Calculations on SrAcZn2 in Fm-3m with r²SCAN yield a first-neighbor distance r(Ac–Zn) of 3.37 Å and a first-neighbor distance r(Sr–Zn) of 3.37 Å.
With r2SCAN+rVV10, we obtain for ordered Ge0.5Si0.5F3 in Fmmm a first-neighbor distance r(Si–F) of 1.69 Å and a first-neighbor distance r(Ge–F) of 2.18 Å.
With r²SCAN, we obtain for FeRh8Pt2 in C2/m a shortest Rh–Rh distance of 2.63 Å, a first-neighbor distance r(Fe–Rh) of 2.65 Å and a first-neighbor distance r(Rh–Pt) of 2.69 Å.
Calculations on IrCu in P4/nmm with r²SCAN yield a shortest Cu–Cu distance of 2.49 Å and a shortest Ir–Ir distance of 2.64 Å.
Calculations on LaIrCuGa5 in Imm2 with r²SCAN yield a first-neighbor distance r(Cu–Ga) of 2.32 Å, a first-neighbor distance r(Ir–Ga) of 2.41 Å and a first-neighbor distance r(La–Cu) of 3.21 Å.
Calculations on Ba2Au3Si in Pmm2 with r²SCAN yield a first-neighbor distance r(Au–Si) of 2.47 Å, a shortest Au–Au distance of 2.85 Å, a first-neighbor distance r(Ba–Au) of 3.35 Å and a first-neighbor distance r(Ba–Si) of 3.39 Å.
Calculations on C5H10ClNO in P212121 with r2SCAN+rVV10 yield a first-neighbor distance r(H–O) of 1.05 Å, a first-neighbor distance r(C–H) of 1.09 Å, a first-neighbor distance r(C–O) of 1.29 Å, a first-neighbor distance r(C–N) of 1.30 Å and a first-neighbor distance r(H–Cl) of 1.78 Å.
Calculations on RhIrPd in P-3m1 with r²SCAN yield a first-neighbor distance r(Rh–Ir) of 2.68 Å and a shortest Pd–Pd distance of 2.72 Å.
With r²SCAN, we obtain for LaNiIr in P-6m2 a first-neighbor distance r(Ni–Ir) of 2.39 Å and a first-neighbor distance r(La–Ir) of 3.16 Å.
With r²SCAN, we obtain for KB3N2H12 in Cmcm a first-neighbor distance r(N–H) of 1.02 Å, a first-neighbor distance r(B–H) of 1.21 Å and a first-neighbor distance r(K–H) of 2.61 Å.
With r²SCAN, we obtain for Pd3Zn2Al in Cmmm a first-neighbor distance r(Pd–Al) of 2.60 Å and a first-neighbor distance r(Pd–Zn) of 2.62 Å.
With r²SCAN, we obtain for Nb8Pd in Fmmm a shortest Nb–Nb distance of 2.80 Å and a first-neighbor distance r(Nb–Pd) of 2.83 Å.